Simulation summary

| crystal | space group | case | functional | remark | result |
|---|---|---|---|---|---|
| the reaction SiFN(CH3)2* → SiN(CH3)2* + F* on Si-terminated tetragonal MoSi2(112) | - | - | r²SCAN+rVV10//rev-vdW-DF2 | not checked against measurements; the surface itself rearranges | energy of reaction with all species adsorbed separately 0.10 eV |
| reaction AlH3(N(CH3)3)* → AlH3* + N(CH3)3* on Al-terminated θ-CuAl2(001) precovered with 21.9 Cu per nm² | - | 1.46 nm² cell | harmonic transition-state theory on rev-vdW-DF2 | this method missed its lab check on clean surfaces' barriers; the surface itself rearranges; the layer rearranges into a lower form than its reference; an adsorbed state may be short-lived; it may split as it lands; the layer has a lower arrangement that the search missed; the barrier may be far too high, as the path may not begin at the reactant's lowest pose; counts from the reactant's rearranged layer; the top may be too high, as its layer is in a higher form than the reactant's; the layer is metastable; may be too fast, as any rise to the separated fragments isn't counted | 200 °C forward rate constant, log10(k/s⁻¹) 1.4; 300 °C forward rate constant, log10(k/s⁻¹) 3.7; 400 °C forward rate constant, log10(k/s⁻¹) 5.2 |
| amorphous Al2O3 with 7.2 OH/nm² | - | reaction [CH3O3S]* + Mo(CO)6 → [CH3O3S]Mo(CO)5* + CO at a full inhibitor layer of methanesulfonic acid (bound by MeSO3H + OH* → CH3SO3* + H2O; 3.6 per nm²), 1.11 nm² cell, gas at 10 Pa | transition-state theory on rev-vdW-DF2//r²SCAN+rVV10 | not checked against measurements; one patch of a glass that a learned potential made; the slab has a lower form; with estimated vibrations | log10 of the net turnover frequency in s⁻¹ at 150 °C, neglecting competing reactions -12.1; log10 of the net turnover frequency in s⁻¹ at 250 °C, neglecting competing reactions -9.6; log10 of the net turnover frequency in s⁻¹ at 350 °C, neglecting competing reactions -7.9 |
| chlorinated monoclinic HfO2(-111) surface at a Cl coverage of 9.2 nm⁻² | - | reaction HfH* + Cl* + H2(g) → HfH2* + HCl(g) at a top Hf atom (originally bonded to 4 O and 3 Cl), 1.31 nm² cell | rev-vdW-DF2//r²SCAN+rVV10 | not checked against measurements; includes the strain of a crowded layer; may include a rearrangement of the surface | reaction energy of the ligand's uptake 0.96 eV |
| Rh (fcc) sigma-3 (112)[1-10] symmetric tilt grain boundary containing Mn | - | one solute atom per 0.71 nm² | r²SCAN | only its sign was checked against measurements | solute-induced change in the work of separation per solute atom in the Rice-Wang model, lowest-energy site on either fracture surface (negative = embrittling) -0.35 eV; change in work of separation per area, solute in the most favourable surface site on either side of the fracture -0.08 J m-2 |
| amorphous In-Ga-Zn oxide (In:Ga:Zn = 3:1:1) | - | O atom (bonded to 2 In and 2 Zn; 3.92 Å from the defect) at interstitial H (charge +1; as a hydroxyl; nearest metals Zn at 2.4 Å, In at 2.6 Å, Ga at 2.7 Å, In at 3.1 Å and In at 3.1 Å) | r²SCAN | such values missed their lab check; a learned potential made the glass | NQCC C_Q for ¹⁷O 2.20 MHz; electric field gradient asymmetry parameter 0.70 |
| the reaction cyclo[CCHCH(O)CHCHCH]* + O* → cyclo[CCH(O)CHCCHCH]* + OH* on W(110) | - | - | optB88-vdW//rev-vdW-DF2 | not checked against measurements | energy of reaction with all species adsorbed separately 1.54 eV |
| thermal ALD of Al3Ti on Al-terminated Al3Ti(110) from TiCpCl3, then Al(CH3)3, then H2 | - | doses: 10 Pa for 2 s then 100 Pa for 10 s then 100 Pa for 10 s, with 5 s purges | a mean-field microkinetic model on optB88-vdW//rev-vdW-DF2 (worse than guessing on published processes) | this model missed its lab check; the model has no sink for the precursor's carbon, so any that stays limits growth; no growth of Al3Ti, with solid TiC favoured; that may be false, as this functional puts deposition too far uphill | net Al growth per cycle at 100 °C 0.00 atoms/nm²; net Ti growth per cycle at 100 °C 0.00 atoms/nm² |
| an interstitial O2 molecule in amorphous In-Ga-Zn oxide (In:Ga:Zn = 5:1:3) | - | at a site beside a void where it rests at charge 0 as a triplet O2 molecule, with O bonded to Zn at 2.47 Å, In at 2.64 Å, and O bonded to Zn at 2.40 Å | HISS | a learned potential made the glass; not checked against measurements, and a related check on crystals missed; one site in one model; includes a lasting rearrangement of the glass | charge-state transition level (0/-1) under the CBM 1.51 eV; charge-state transition level (-1/-2) under the CBM 0.83 eV |
| the reaction SiHOC(CF3)(CHC(CF3)(O))* → SiOC(CF3)(CHC(CF3)(O))* + H* on Ir(211) | - | - | rev-vdW-DF2 | not checked against measurements | energy of reaction with all species adsorbed separately -1.17 eV |
| gaseous GeI⁺ | - | singlet, cation of: iodogermylidyne radical | ωB97X-D3(BJ) | - | Ge–I distance 2.371 angstrom |
| MgO | Fm-3m | point defect Ce_Mg, charge +2, no free-carrier scattering | HSE06 (partly with r²SCAN force constants) + T-matrix and Boltzmann transport | the same calculation in r2SCAN missed its lab check on dopants that give free carriers; the defect's scattering is probably a little low | defect concentration at which κ_latt(300 K) is 10% below its defect-free value 1.4e+19 cm^-3; defect concentration at which κ_latt(300 K) is 50% below its defect-free value 2.1e+20 cm^-3 |